ZnGa3ON3 [P1], N on O's site, site 1a at 0.16 0.83 0.45 by DD-RSH-CAM (remark: further charges may be stable) => acceptor ionization energy (0/-) 0.75 eV, E_CBM - E(0/-) 2.46 eV
wurtzite aluminium nitride, S-for-N substitution neighboring a Zn-for-Al substitution by hybrid DFT (HSE06) (remark: at or just beyond a band edge in HSE06) => acceptor ionization energy (0/-) 5.71 eV, E_CBM - E(0/-) -0.11 eV
SrO2 [Pnma], interstitial H by r²SCAN with HSE06 band edges (remark: further charges may be stable) => acceptor ionization energy (0/-) 1.51 eV, E_CBM - E(0/-) 2.74 eV
trirutile zinc tantalate, native Ta interstitial by hybrid DFT (HSE06) => E(5+/+) - E_VBM 3.61 eV, E_CBM - E(5+/+) 0.86 eV, E(+/0) - E_VBM 3.85 eV, donor ionization energy (+/0) 0.62 eV
CdSiAsP [Cc], P vacancy defect by r²SCAN with HSE06 band edges (remark: further charges may be stable) => E(-/2-) - E_VBM 1.77 eV, E_CBM - E(-/2-) 0.05 eV
Zn3Te2Se [Cc], N on Te's site, site 4a at 0.39 0.25 0.64 by r²SCAN+rVV10 with HSE06 band edges => acceptor ionization energy (0/-) 0.06 eV, E_CBM - E(0/-) 2.17 eV
Pb₆B₁₀O₂₁ [P-1], F-for-O substitution, Wyckoff 2i, at 0.45 0.78 0.47 in direct coordinates by hybrid DFT (HSE06) => E(+/0) - E_VBM 3.69 eV, donor ionization energy (+/0) 0.67 eV, acceptor ionization energy (0/-) 3.72 eV, E_CBM - E(0/-) 0.64 eV
epsilon-silver vanadium oxide, W-for-vanadium substitution, Wyckoff 4i, at 0.15 0 0.15 in direct coordinates by r²SCAN with HSE06 band edges => E(+/0) - E_VBM 1.87 eV, donor ionization energy (+/0) 0.03 eV
bismuth pyrotitanate [C2/m], Bi-on-Ti antisite defect by r²SCAN with HSE06 band edges (remark: further charges may be stable) => E(+/-) - E_VBM 0.97 eV, E_CBM - E(+/-) 2.89 eV
2H-MoS2 [P63/mmc], interstitial Zn by hybrid DFT (HSE06) (remark: further charges may be stable) => E(2+/+) - E_VBM 0.61 eV, E_CBM - E(2+/+) 0.85 eV, E(+/0) - E_VBM 0.94 eV, donor ionization energy (+/0) 0.52 eV
scheelite lanthanum orthoniobate, vanadium-for-Nb substitution by hybrid DFT (HSE06) => E(2+/0) - E_VBM 0.76 eV, E_CBM - E(2+/0) 5.02 eV, acceptor ionization energy (0/-) 3.80 eV, E_CBM - E(0/-) 1.97 eV, E(-/2-) - E_VBM 4.34 eV, E_CBM - E(-/2-) 1.44 eV
α-zinc metaphosphate [C2/c], N-for-O substitution, 8f (0.15, 0.49, 0.46) by hybrid DFT (HSE06) (remark: further charges may be stable) => acceptor ionization energy (0/-) 2.34 eV, E_CBM - E(0/-) 4.74 eV